DFT results

With LDA, we obtain for HgMgS₂ (P3m1, #156) a θ_D^el of 209.5 K.

With HSE12s, we obtain for MgSc2In (Pmmm) a θ_D^el of 380.8 K.

Calculations on AgSn₂Te₃ (Immm, #71) with HSE06 yield a θ_D^el of 177.5 K.

Calculations on TaAuPtPd (I4̄m2, #119) with PBEsol yield a θ_D^el of 283.3 K.

With PBEsol, we obtain for Cd3ZnSe4 (Cm) a θ_D^el of 196.3 K.

Calculations on Zr₂RuHg (P4/mmm, #123) with HSE06 yield a θ_D^el of 277.4 K.

With vdW-DF2, we obtain for KInH2F4 (I422) a θ_D^el of 252.4 K.

With PBEsol, we obtain for MgNi2Ga (P4/mmm) a θ_D^el of 376.3 K.

Calculations on NbMo₅ (Cmmm, #65) with HSE06 yield a θ_D^el of 479.9 K.

Calculations on RbLi₂BN₂ (I4/mmm, #139) with PBEsol yield a θ_D^el of 449.1 K.

With PBEsol, we obtain for RuIr₃ (Pmmm, #47) a θ_D^el of 483.6 K.

Calculations on Ga₅C₃N (P6₃mc, #186) with PBEsol yield a θ_D^el of 585.8 K.